DFT results

Q: What does PET-OMat-S (machine-learned potential) give for K$_{3}$ZnCl$_{5}$ (I4/mcm)?
A: The elastic constant C$_{44}$ is 9.42 GPa.

Task: estimate the PET-OMat-S+D3(BJ) (machine-learned potential) result for Cd$_{2}$BeSeTe$_{2}$ (P3m1).
Answer: elastic constant C$_{44}$ 10.57 GPa, VRH Poisson's ratio 0.353, polycrystalline longitudinal elastic wave velocity v$_{l}$ 3.499 km/s, polycrystalline shear wave velocity 1.669 km/s and θ$_{D}$^el 183.9 K

Task: estimate the MACE-MPA-0 (machine-learned potential) result for ScAlO$_{3}$ (R32).
Answer: elastic constant C$_{44}$ 100.2 GPa, VRH Poisson's ratio 0.290, polycrystalline longitudinal elastic wave velocity v$_{l}$ 9.086 km/s, polycrystalline shear wave velocity 4.940 km/s and θ$_{D}$^el 754.0 K
Measurements on ScAlO3 (Pnma) find a longitudinal speed of sound of 9.25 km/s (polycrystal, bulk density 4.15 g/cm3). Measurements on ScAlO3 (perovskite, Pnma) find a transverse speed of sound of 5.72 km/s (isotropic aggregate).

Task: estimate the MACE-MPA-0 (machine-learned potential) result for LaMnAl2 (P4/mmm).
Answer: elastic constant C$_{44}$ 59.51 GPa and VRH Poisson's ratio 0.313